{"compound": "vacancy-compensated Ba-doped Hf₀.₇₅Zr₀.₂₅O₂ (monoclinic, P21/c) with 6.25% Ba on cation sites and 3.12% vacancies on O sites", "system": "0 GPa, Hf₂₃Zr₇Ba₂O₆₂ quasirandom supercell, single configuration", "method": "DFT-HSE06", "remark": "not checked against measurements", "computed band gap (counting any defect levels) [eV]": 5.47}